DFT results

| Crystal | System | Theory | Remark | Nuclear quadrupole coupling constant C_Q of ⁶⁷Zn [MHz] | η (EFG) |
|---|---|---|---|---|---|
| amorphous InGaZnO4 quenched at 270 K/ps | Zn atom (neighbours O at 1.96, 2.10, 2.17 and 2.19 Å; H at 1.65 Å; nearest metal Ga at 2.84 Å; 1.65 Å from the defect) at interstitial H (charge -1; as H on metal; nearest metals Zn at 1.6 Å, In at 1.9 Å, Zn at 2.9 Å, In at 3.1 Å and Ga at 3.2 Å) | LAK on r2SCAN geometries | such values missed their lab check; a learned potential made the glass; usually not the lowest form at this charge | -26.3 | 0.89 |